a shorted capacitor of wurtzite Ga0.67Sc0.33N (0001) between Ta-ended TaN(111) electrodes, 8 cation planes thick, ordered alloy with zigzag chains of the rarer cation, rock-salt TaN strained to fit the film, single domain, at the interface that the polarization points away from / r2SCAN+rVV10 (remark: not checked against measurements; the electrode is strained by up to 6.5%; an interface reacted) / areal density of contacts between scandium in the film and tantalum in the electrode: 10.6 per nm² / min. contact length (film Sc to electrode Ta): 2.98 Å / average Sc(film)–Ta(electrode) contact distance: 3.10 Å
a shorted capacitor of wurtzite Al0.75Sc0.25N (0001) between Ta-ended TaN(111) electrodes, 8 cation planes thick, ordered alloy with zigzag chains of the rarer cation, rock-salt TaN strained to fit the film, abrupt single-domain model, at the interface that the polarization points away from / r2SCAN+rVV10 (remark: not checked against measurements; an electrode reconstructed) / areal density of contacts between scandium in the film and tantalum in the electrode: 8.4 per nm² / min. contact length (film Sc to electrode Ta): 3.07 Å / average Sc(film)–Ta(electrode) contact distance: 3.10 Å
a shorted capacitor of wurtzite Al0.67Sc0.33N (0001) between N-ended TaN(111) electrodes, 8 cation planes thick, ordered alloy with zigzag chains of the rarer cation, rock-salt TaN strained to fit the film, abrupt single-domain model, at the interface that the polarization points away from / r2SCAN+rVV10 (remark: not checked against measurements; the electrode is strained by up to 5.4%; an electrode reconstructed) / areal density of contacts between scandium in the film and tantalum in the electrode: 7.2 per nm² / min. contact length (film Sc to electrode Ta): 3.18 Å / average Sc(film)–Ta(electrode) contact distance: 3.19 Å / areal density of contacts between aluminum in the film and tantalum in the electrode: 14.5 per nm² / min. contact length (film Al to electrode Ta): 3.21 Å / average Al(film)–Ta(electrode) contact distance: 3.25 Å